DFT results

conversion of [WO4]²⁻ and H4SiO4 to [WO3(H2SiO4)]²⁻ and H2O in the aqueous phase, ligand, in any protonation state: silicate / LC-ωPBE-D3(BJ)/SMD//B3LYP-D4 with no outer waters (remark: not checked against measurements, and ωB97M-V/SMD's mean absolute error on binding constants is 8.1 log units) / logarithmic equilibrium constant log K at 25 °C -3.4
oxygen vacancy near the a-Al2O3/a-InGaZnO4 interface, 6.4 Å into the amorphous InGaZnO4 from interface 1, total charge +1, reaction: H in the O vacancy → the vacancy + H on a nearby anion / r²SCAN (remark: one path at one site in one model; may include a change elsewhere in the stack; not checked against measurements) / forward activation energy 0.89 eV
H-saturated Si(001)-(2×1) surface, reaction SnCl2(g) + H* → SnHCl2* (insertion in a surface bond) at a surface Si atom, 2.36 nm² cell / transition-state theory on HSE06-D3(BJ)//r²SCAN+rVV10 (remark: not checked against measurements) / log10(kf/s⁻¹) at 800 °C starting from the adsorbed pre-reaction complex 5.9 / log10(kf/s⁻¹) at 1000 °C starting from the adsorbed pre-reaction complex 7.0
AlNi [Pm-3m], Ni_Al at the (110) APB, with a shift of 1/2[1-11], after sliding sideways from the ideal structure / RPBE on r²SCAN geometries (remark: not checked against measurements; the reference site may not be converged) / ΔE_seg (site adjacent to the fault plane, nearest position, negative = segregation favored) -0.176 eV
quartz (SiO2) [P3221], B_Si-Cu_i complex, charge +1, spin 1/2, about C1 symmetry, nucleus: Cu with 3 O at 1.84 to 2.00 Å and 1 B at 2.53 Å, part of the defect and with the most spin / DD-PBE0 on HSE06 geometries (remark: transition-metal guests' couplings missed their lab check; much of the isotropic part may be the PAW potential's error; the orbital term is left out, and may be large) / A_iso(⁶³Cu) -37.0 MHz
GaInZnO4 [R3m], Re_Zn defect / G0W0 from r²SCAN + r²SCAN relaxation energies (remark: spin-orbit coupling matters here, and is left out; less sure for a partly filled d or f shell; a charge may not be stable; an unsure finite-size correction; the carriers may be the host's own; the host's gap may be too narrow; not converged with the cell's size; not checked against measurements) / transition level ε(+5/+4) measured from the VBM 0.30 eV
a free-standing (010) film of 6 cation layers cut from monoclinic (P21/c) HfO2, with 1 HCl taken up on each face per 26 Å² cell / one-shot HSE06 on r²SCAN+rVV10 orbitals and geometries (remark: this method missed its lab check; sensitive to the arrangement of H; the k-mesh can miss a band edge) / ionisation potential from the bulk valence band maximum averaged over the two faces 9.09 eV
Pt(CH3)2(CO) dissociation into Pt(CH3)2 and CO on the Si-terminated (011) surface of PtSi (lattice axes b < a < c) / optB88-vdW//rev-vdW-DF2 (remark: the same calculation in rev-vdW-DF2 missed its lab check) / Ea from the adsorbed reactant 0.33 eV
Ni3Si [Pm-3m], C_i defect / PBEsol + defect scattering theory (remark: not checked against measurements; may not be converged with the cell's size) / residual resistivity increase per at.% of defects, dilute limit 44.3 μΩ cm per at.%
an extra Ru atom in borosilicate glass with four B to 15 Si, charge 0, mean over cells' lowest sites / r²SCAN (remark: the glass is a bond-switching model) / q_Bader(Ru) 0.42 e / total spin moment M_tot 2 μB
amorphous phase of In-Ga-Zn-O with 3:1:1 cation stoichiometry, O atom (bonded to 2 In and 1 Zn; 3.06 Å from the defect) at interstitial H (charge -1; as a hydroxyl; nearest metals In at 2.7 Å, In at 2.8 Å, In at 2.9 Å, In at 3.0 Å and Zn at 3.1 Å) / r²SCAN (remark: such values missed their lab check; a learned potential made the glass; metals trap two of the electrons, and in HSE06 such forms are almost never as stable as charge +1; includes a lasting rearrangement of the glass) / C_Q(¹⁷O) 4.54 MHz / electric field gradient asymmetry parameter 0.37
TS3 structure on the aqueous-phase pathway for Si–O scission of Si(OSiH3)2F-OSiH3 (a molecular model of SiO2) by the NH2O⁻ anion, 3 further explicit waters, etchant at 1 mol/L, associative path; at this point: Si-O breaks / B3LYP-D4/C-PCM / r(Si–O_leaving) 2.720 angstrom / magnitude of the imaginary frequency ν‡ 72 cm^-1